First-principles data

Within r2SCAN, As-site O at a perfect 60° dislocation with As core in cubic GaAs (gallium monoarsenide) in F-43m, cubic (Burgers vector 1/2⟨110⟩, line along ⟨110⟩, glide plane (111), core structure: glide set, with a 5/7 ring and a single period, one defect per 16.0 Å of line) (remark: not checked against measurements) is found to have an ε(+1/-1) − E_VBM in the bulk of 0.72 eV.

Within PBEsol at r2SCAN's lattice, F on O's site next to Na on Zn's site in wurtzite ZnO in P63mc (charge 0, Cs symmetry, local vibrational mode: the 2nd highest of 2, in a phonon gap) (remark: its lab check passed, but had no case like this) is found to have a ν_harm of 275 cm^-1.

A Zn atom (with a share of the trapped electrons; neighbours O at 2.01, 2.01 and 2.12 Å; nearest metal Zn at 2.42 Å; 4.44 Å from the defect) at interstitial H (charge -1; as a hydroxyl; nearest metals Zn at 2.5 Å, Ga at 2.7 Å, Zn at 2.7 Å, In at 2.9 Å and In at 2.9 Å) in amorphous In-Ga-Zn-O (In:Ga:Zn = 2:1:3) was studied in r2SCAN (remark: such values missed their lab check; a learned potential made the glass; it may ionize in a larger cell; metals trap two of the electrons, and in HSE06 such forms are almost never as stable as charge +1; includes a lasting rearrangement of the glass), where its C_Q(⁶⁷Zn) equals 25.9 MHz and its electric-field-gradient (EFG) asymmetry η equals 0.42.

Within LAK on r2SCAN geometries, a Zn atom (bonded to 4 O; 3.51 Å from the defect) at an O vacancy (charge +2; the missing O was bonded to 2 Ga and 1 Zn; nearest metals Ga at 2.3 Å, Zn at 2.3 Å, Ga at 2.4 Å, Ga at 3.1 Å and Ga at 3.4 Å) in amorphous GaZnO_x (Ga/Zn = 2/1) (remark: such values missed their lab check; a learned potential made the glass) is found to have a C_Q(⁶⁷Zn) of 13.0 MHz.

The (B_Ga + v_N) complex in GaN (gallium mononitride) (charge +1, C3v symmetry, local vibrational mode: the highest of 5, 2-fold degenerate) was studied in PBEsol at r2SCAN's lattice, where its ν_harm equals 934 cm^-1.

interstitial O near the a-HfO2/a-Al2O3 interface (depth 1.8 Å in a-HfO2 from interface 1, q = +2: 2 Al and 1 O neighbours, q = -2: 4 Al neighbours, EF = E_VBM(a-HfO2), referenced to gas-phase O2) was studied in r2SCAN (remark: one site in one model; the defect moves or rebonds away from this site; its depth differs with its charge; not checked against measurements), where its ΔHf (q = +2) equals 0.91 eV.

Within PBEsol, randomly distributed substitutional In on Cu sites in cubic Cu (copper) in Fm-3m, cubic (5.8 defects per 100 lattice sites) is found to have a N(EF) of 0.29 states/(eV atom).

Ta(HI)(NH)I4 on N-terminated ε-TaN(10-11) was studied in RPBE//rev-vdW-DF2 (remark: the same calculation in rev-vdW-DF2 missed its lab check; some starts fell apart, so it may be short-lived), where its formation energy referenced to solid Ta and gas-phase HI, NH3 and H2 equals -4.11 eV.

GeTe in R3m (polar rhombohedral structure, in uniaxial strain normal to (10-10), lateral lattice held) was studied in r2SCAN, where its true stress at 4.5% elongation equals 1.42 GPa and its true stress at 6% elongation equals 1.22 GPa.

Within r2SCAN on PBEsol geometries, randomly placed F atoms on Si sites in TiSi2 in Fddd (11.9 per 100 lattice sites, or 18% of the Si sites) (remark: the lattice partly rebuilt itself on relaxing) is found to have an estimated relative weight of Ti states in the Fermi-level PDOS of 82 %, an estimated relative weight of Si states in the Fermi-level PDOS of 16 % and an estimated relative weight of F states in the Fermi-level PDOS of 3 %.

The (Sc_Al + Ti_Al) complex in AlN (aluminium nitride) (charge 0, spin 1/2, about Cs symmetry, nucleus: Al with 4 N at 1.88 to 1.91 Å, 3.02 Å from the atom with the most spin) was studied in PBEsol on HSE06 geometries (remark: the isotropic part lacks core polarization), where its isotropic ²⁷Al HFCC equals 34.9 MHz and its ²⁷Al anisotropic hyperfine constant b (A∥ = a + 2b) equals 1.10 MHz.

Within r2SCAN + T-matrix and Boltzmann transport, interstitial Al in diamond cubic Si in Fd-3m (charge +2, 1 unpaired electron, no free-carrier scattering, 1e20 defects/cm³) (remark: this method missed its lab check on dopants that give free carriers; leaves out scattering by the defect's spin or reorientation) is found to have an average rate of phonon scattering by defects at 1 THz from bond-stiffness changes alone of 0.0059 ns⁻¹, an average rate of phonon scattering by defects at 1.5 THz from bond-stiffness changes alone of 0.034 ns⁻¹, an average rate of phonon scattering by defects at 2 THz from bond-stiffness changes alone of 0.15 ns⁻¹, an average rate of phonon scattering by defects at 3 THz from bond-stiffness changes alone of 2.7 ns⁻¹, an average rate of phonon scattering by defects at 4 THz from bond-stiffness changes alone of 29 ns⁻¹ and an average rate of phonon scattering by defects at 6 THz from bond-stiffness changes alone of 40 ns⁻¹.